Simulation summary

[DFT-r2SCAN] CuBa₂P₂O₈, (001)-oriented film, about 13 Å thick, with Se for the outermost O: highest spin magnetic moment among all atomic sites = 0.495 μ_B
[DFT-PBEsol] monoclinic SnPbSSe in Cm, monoclinic, (010) slab, 6.3 Å film: ionization energy = 4.25 eV
[r2SCAN+D4] rhombohedral Sr₂Ba₅ in R3̄m, rhombohedral, (112̄0) slab, 6.8 Å film: surface energy γ = 0.36 J m-2
[N12] hexagonal AlMoTi₂C₂ in P6₃mc, hexagonal, neutral missing aluminum atom (VAl), 48-atom cell: mean density of states in a window of roughly ±0.4 eV centred on EF = 0.442 states/eV per atom
[sX-LDA] trigonal Al₂Mg₂Se₅ in P3̄m1, trigonal, tin incorporated on the aluminum sublattice (SnAl), 1 in 8 (remark: doubtful): net μ_spin per cell = 0.500 μ_B, highest spin magnetic moment among all atomic sites = 0.122 μ_B
[DFT-PBEsol] tetragonal HfBa₂S₂Se₂ in I4/mmm, tetragonal, (100) slab, 4.9 Å film: ionization energy = 4.78 eV
[rVV10] TeSe2 in R-3m, sheet, 5 layers (remark: doubtful: the gap is so narrow that the bands may be crossed or inverted): computed minimum direct energy gap = 0.229 eV
[HSE03] orthorhombic Ti₃Zr₃C₂N₄ in Pmm2, orthorhombic, hafnium incorporated on the zirconium sublattice (HfZr) (next to 6 N), 8.33% Hf: mean density of states in a window of roughly ±0.4 eV centred on EF = 0.273 states/eV per atom
[DFT-r2SCAN] CuAgCd4Ga2Se8 in Pm: volume per atom = 26.1 Å³/atom
[HISS] trigonal Pb₂MgS₃ in P3̄m1, trigonal, (101̄0) slab, 13.8 Å film: computed band-gap energy = 1.75 eV
[DFT (LDA)] tetragonal MnB in I4₁/amd, tetragonal, nickel incorporated on the manganese sublattice (NiMn), 1 in 16: mean density of states in a window of roughly ±0.4 eV centred on EF = 0.770 states/eV per atom, spin polarisation in the vicinity of the Fermi level = 26.07 %, net μ_spin per cell = 23.69 μ_B, highest spin magnetic moment among all atomic sites = 1.660 μ_B
[DFT-r2SCAN] tetragonal Pt₉Pd₃La₂Sb₂ in I4/mmm, tetragonal: volume per atom = 17.6 Å³/atom
[DFT-r2SCAN] Ba4NiO6 in R-3c, neutral Li interstitial, 44-atom cell: net μ_spin per cell = 1 μ_B, highest spin magnetic moment among all atomic sites = 0.818 μ_B
[DFT-r2SCAN] tetragonal CuFr₂F₅ in P4/mmm, tetragonal, neutral missing francium atom (VFr), 32-atom cell, from the pure elements: energy of formation = 6.21 eV
[DFT-PBEsol] orthorhombic TiTa₄Hf₃Si₄ in Amm2, orthorhombic: vL (polycrystal) = 5.426 km/s, vt (polycrystal) = 3.242 km/s, θD from elastic constants = 419.7 K
[r2SCAN+D3(BJ)] hexagonal InZnZr₄C₂ in P6̄m2, hexagonal, (112̄0) slab, 6.6 Å film: work function Φ = 3.06 eV